Q: What does r2SCAN+rVV10 give for MoO2Cl2 on fluorinated m-ZrO2(001) (7.5 bridging F/nm²) (coverage 0.93 × 10¹⁴ cm⁻², molecular state)?
A: The minimum Cl-Zr distance between adsorbate Cl and surface Zr is 2.61 Å, the minimum O-Zr distance between adsorbate O and surface Zr is 2.25 Å, the minimum Mo-O distance between adsorbate Mo and surface O is 1.94 Å, the largest change in Mo–Cl bond distance upon adsorption is 0.395 Å and the largest change in Mo–O bond distance upon adsorption is 0.080 Å.